| formula | symmetry | case | measured | theory | result |
|---|---|---|---|---|---|
| Ga3VO6 | Pna21 | - | - | r²SCAN+U | calculated density 5.75 g/cm3; energy relative to competing phases 16 meV atom⁻¹ |
| rhombohedral KCu4AsTe | R3m, #160 | - | - | HSE06+D3 | calculated density 6.48 g/cm3; energy relative to competing phases 62 meV atom⁻¹ |
| monoclinic TiGaSn | P2, #3 | - | - | r2SCAN | calculated density 5.89 g/cm3; energy relative to competing phases 90 meV atom⁻¹; cohesive energy Ec 3.88 eV per atom; electronic density of states at the Fermi level N(EF) 0.39 per eV per atom |
| InAlO | R-3m | - | - | r2SCAN | calculated density 5.29 g/cm3; energy relative to competing phases 351 meV atom⁻¹; cohesive energy Ec 4.43 eV per atom; electronic density of states at the Fermi level N(EF) 0.29 per eV per atom |
| HgF2 | Fm-3m | - | cohesive energy = 2.25 eV per atom (heats of formation) | r2SCAN | calculated density 9.28 g/cm3; energy relative to competing phases -220 meV atom⁻¹; cohesive energy Ec 2.35 eV per atom |
| monoclinic AlV2O5 | C2/c, #15 | - | - | r²SCAN+U | calculated density 3.78 g/cm3 |
| tetragonal Ti5Fe2C5Sb | P4/mmm, #123 | - | - | PBEsol | calculated density 6.30 g/cm3; energy relative to competing phases 61 meV atom⁻¹; electronic density of states at the Fermi level N(EF) 0.38 per eV per atom |
| rhombohedral Sc2Mg3Co3 | R-3m, #166 | - | - | r2SCAN | calculated density 3.99 g/cm3; energy relative to competing phases 135 meV atom⁻¹; cohesive energy Ec 3.46 eV per atom; electronic density of states at the Fermi level N(EF) 0.50 per eV per atom |
| tetragonal Nb4Si | P4/nbm, #125 | - | Nb4Si (phase not stated): density = 8.01 g/cm³ (pycnometric) | r2SCAN | calculated density 7.72 g/cm3; energy relative to competing phases 87 meV atom⁻¹; cohesive energy Ec 6.39 eV per atom; electronic density of states at the Fermi level N(EF) 0.75 per eV per atom |
| monoclinic AuTaO4 | P21/c, #14 | - | - | r²SCAN+rVV10 | calculated density 10.57 g/cm3; energy relative to competing phases 84 meV atom⁻¹; cohesive energy Ec 5.74 eV per atom |
| triclinic CsRuClO6 | P-1, #2 | - | - | r2SCAN | calculated density 3.52 g/cm3; energy relative to competing phases 52 meV atom⁻¹; cohesive energy Ec 3.67 eV per atom; electronic density of states at the Fermi level N(EF) 0.30 per eV per atom |
| orthorhombic (H3O)FeO(AsF6)2 | Pnma, #62 | - | - | r²SCAN+U+rVV10 | calculated density 3.43 g/cm3; energy relative to competing phases 72 meV atom⁻¹ |
| monoclinic MgFeInO4 | P2/m, #10 | - | - | r²SCAN+U | calculated density 5.21 g/cm3 |
| monoclinic Mo8O21 | Pc, #7 | - | - | r²SCAN+U | calculated density 4.41 g/cm3; energy relative to competing phases 82 meV atom⁻¹ |
| Ni4Pd4Cu | I4/mmm | - | - | PBEsol | calculated density 10.73 g/cm3; energy relative to competing phases 32 meV atom⁻¹; electronic density of states at the Fermi level N(EF) 1.15 per eV per atom |
| monoclinic WSb2F | C2/m, #12 | - | - | r²SCAN+rVV10 | calculated density 8.24 g/cm3; energy relative to competing phases 91 meV atom⁻¹; cohesive energy Ec 4.47 eV per atom; electronic density of states at the Fermi level N(EF) 0.42 per eV per atom |
| monoclinic FeVO2(OH)2 | Pm, #6 | - | - | r²SCAN+U | calculated density 4.31 g/cm3; energy relative to competing phases 11 meV atom⁻¹ |
| rock-salt ScSb | Fm-3m, #225 | - | - | PBEsol | calculated density 5.67 g/cm3; energy relative to competing phases -122 meV atom⁻¹; electronic density of states at the Fermi level N(EF) 0.19 per eV per atom |
| triclinic SrMo2SnAs6 | P-1, #2 | - | - | r2SCAN | calculated density 6.42 g/cm3; energy relative to competing phases 255 meV atom⁻¹; cohesive energy Ec 3.56 eV per atom; electronic density of states at the Fermi level N(EF) 0.50 per eV per atom |
| monoclinic Cu5Cr2TiO8 | C2/m, #12 | - | - | r²SCAN+U | calculated density 5.47 g/cm3; energy relative to competing phases 47 meV atom⁻¹ |
| hexagonal Cr2Mo2N3 | P63/mmc, #194 | - | - | r2SCAN | calculated density 7.84 g/cm3; cohesive energy Ec 5.26 eV per atom; electronic density of states at the Fermi level N(EF) 0.354 per eV per atom |
| LiTi4V3N8 | R-3m | - | - | r2SCAN | calculated density 5.26 g/cm3; energy relative to competing phases 34 meV atom⁻¹; cohesive energy Ec 6.13 eV per atom; electronic density of states at the Fermi level N(EF) 0.23 per eV per atom |
| triclinic Zr3Se5 | P-1, #2 | spin-restricted | - | r²SCAN+rVV10 | calculated density 5.72 g/cm3; cohesive energy Ec 5.51 eV per atom; electronic density of states at the Fermi level N(EF) 0.405 per eV per atom |
| TaNb7Mn16Sn8 | Fm-3m | - | - | r2SCAN | calculated density 8.35 g/cm3; energy relative to competing phases 12 meV atom⁻¹; cohesive energy Ec 4.19 eV per atom; electronic density of states at the Fermi level N(EF) 0.40 per eV per atom |
| Mn2VS4 | Cmmm | - | - | r²SCAN+rVV10 | calculated density 3.89 g/cm3; energy relative to competing phases 20 meV atom⁻¹; cohesive energy Ec 4.53 eV per atom; electronic density of states at the Fermi level N(EF) 0.19 per eV per atom |
| trigonal InGaSe | P-3m1, #164 | - | - | r²SCAN+rVV10 | calculated density 5.78 g/cm3; energy relative to competing phases 7 meV atom⁻¹; cohesive energy Ec 3.24 eV per atom; electronic density of states at the Fermi level N(EF) 0.13 per eV per atom |
| orthorhombic Ra2MoO4 | Pnma, #62 | - | - | r²SCAN+U | calculated density 7.43 g/cm3; energy relative to competing phases 125 meV atom⁻¹ |
| cubic ordered Hf0.125Ti0.875 | Fm-3m, #225 | - | - | r2SCAN | calculated density 5.90 g/cm3; energy relative to competing phases 114 meV atom⁻¹; cohesive energy Ec 4.79 eV per atom; electronic density of states at the Fermi level N(EF) 1.48 per eV per atom |
| orthorhombic CrZr4O8 | P21212, #18 | - | - | r2SCAN | calculated density 5.94 g/cm3; cohesive energy Ec 7.11 eV per atom; electronic density of states at the Fermi level N(EF) 0.072 per eV per atom |
| monoclinic SrCu2Sn2Bi4 | P21/m, #11 | - | - | r2SCAN | calculated density 8.33 g/cm3; energy relative to competing phases 72 meV atom⁻¹; cohesive energy Ec 2.97 eV per atom; electronic density of states at the Fermi level N(EF) 0.34 per eV per atom |
| Cu3FeGa4O9 | P-6m2 | - | - | r²SCAN+U | calculated density 5.94 g/cm3; energy relative to competing phases 65 meV atom⁻¹ |
| triclinic Na4Fe3AlO8 | P1, #1 | - | - | r²SCAN+U | calculated density 3.24 g/cm3; energy relative to competing phases 14 meV atom⁻¹ |